DFT results

| compound | space group | system | theory | volume [Å³/atom] |
|---|---|---|---|---|
| CTe2 | Cmce | at 6 GPa | HSE06+D3(BJ) | 20.4 |
| CsRbPtC₂ | P3m1 | - | DFT-PBEsol | 27.0 |
| Ca₂ZrSnPN₃ | Pm | - | MACE-MPA-0 (machine-learned potential) | 15.7 |
| TaRuW₂Mo₂ | I4/mmm | - | r²SCAN+D3(BJ)-ATM | 15.7 |
| MgGeP2 | I-42d | - | LAK | 22.5 |
| PdWS₂Se₂ | C2/m | - | r²SCAN+rVV10 | 19.9 |
| PbZn₄Te₅ | R-3m | under 3 GPa | PET-OMat-S (machine-learned potential) | 24.8 |
| In3Ga2As3Sb2 | Imm2 | +3% uniaxial strain along [010] | TM | 28.4 |